Computed values

DFT (r2SCAN) run on Hf3 N1 Zr6 (Cmc21, No. 36) (remark: −3.30 eV and −2.58 eV on other faces) finished: Ead of F using r²SCAN = -3.285 eV
DFT (r2SCAN) run on SrCu4Sn2 (I4/mcm), (100) surface finished: Ead of F using r²SCAN = -1.467 eV
DFT (r2SCAN) run on Hf1 N2 Ti2 (Immm, No. 71), (103) facet finished: Ead of F using r²SCAN = -2.376 eV
DFT (r2SCAN) run on Mn2 Ni1 (Pnma, No. 62), (210) facet finished: Ead of F using r²SCAN = -1.58 eV
DFT (r2SCAN) run on Nb3Ga2 (P4/mbm), (201) surface, slab: large finished: Ead of F using r²SCAN = -2.06 eV
DFT (r2SCAN) run on Hf2 In1 Pd2 (P4/mbm, No. 127), (201) facet finished: Ead of F using r²SCAN = -2.487 eV
DFT (r2SCAN) run on Hf3NiGe3 (C2/m), (001) surface, slab: large finished: Ead of F using r²SCAN = -2.095 eV
DFT (r2SCAN) run on Ni1 Sc1 Si1 (Pnma, No. 62), (101) facet, slab: large finished: Ead of F using r²SCAN = -2.29 eV
DFT (r2SCAN) run on Ge1 Mn1 Zr1 (Pnma, No. 62), (210) facet finished: Ead of F using r²SCAN = -2.06 eV
DFT (r2SCAN) run on As1 Hf1 Ti1 (Pnma, No. 62), (210) facet finished: Ead of F using r²SCAN = -2.828 eV
DFT (r2SCAN) run on Cu1 O2 Zr4 (Cmcm, No. 63), (001) facet, slab: large finished: Ead of F using r²SCAN = -3.298 eV
DFT (r2SCAN) run on hexagonal tantalum disilicide, (10-11) facet, slab: large finished: Ead of F using r²SCAN = -1.115 eV